Computed values

Task: estimate the HSE06 result for Cr₂NiZn (No. 123).
Answer: magnetic moment 0.00 μB per atom

Task: estimate the TASK result for rock-salt HfN (Fm-3m) (+2.4% uniaxial strain along [111], other dimensions held).
Answer: density of states within about 0.2 eV of the Fermi level 0.290 states/eV per atom and mean Fermi velocity 11.22 10⁵ m/s

Task: estimate the PBEsol result for MnTa3B4 (Pmm2).
Answer: formation energy -0.72 eV per atom

Task: estimate the PET-OMat-S (machine-learned potential) result for HfTa3Cr4 (P4/mmm) (remark: without LO-TO splitting).
Answer: highest zone-center phonon 249 cm⁻¹

Task: estimate the r2SCAN+rVV10 result for Sr2ZnO2Cl2 (C2/m).
Answer: formation energy -2.60 eV per atom

Q: What does r2SCAN+D3(BJ) give for SnGeSSe3 (P3m1)?
A: The formation energy is -0.31 eV per atom.

Task: estimate the LAK result for SnZnSSe (P3m1) (+3% biaxial strain in the (0001) plane, other dimensions held).
Answer: hole mass (harmonic mean over directions) 0.509 m_e

Q: What does r2SCAN give for BaSr₂RuSb₂O₆ (No. 156)?
A: The lattice constant a is 5.708 Å, the lattice constant c is 6.787 Å, the density is 6.530 g/cm³, the mean distance to the nearest neighbour is 2.208 Å, the shortest distance from Sb to its first shell of neighbours is 2.025 Å and the longest distance from Sb to its first shell of neighbours is 2.053 Å.

Q: What does MACE-MPA-0 (machine-learned potential) give for Ba₄Al₂Ge₂AsP (No. 6) (remark: doubtful: it relaxed to a cell whose proportions differ from the given one's by over 8%)?
A: The lowest optical phonon at the zone centre (negative if imaginary) is 36.47 cm⁻¹.

Q: What does MACE-MPA-0 (machine-learned potential) give for Ti9Al3CN2 (P-3m1)?
A: The volume is 14.2 Å³ per atom.

Q: What does r2SCAN+D3(BJ) give for C₆Cl₄S₄ (No. 14) (uniaxial strain ε = +2.4% along [001])?
A: The hole mass (harmonic mean over directions) is 2.778 m_e, the energy relative to the unstrained cell is 0.014 meV/atom and the uniaxial stress, positive in tension is 0.052 GPa.

Task: estimate the LDA result for AlGa₄NP₄ (No. 1).
Answer: computed smallest direct gap 1.543 eV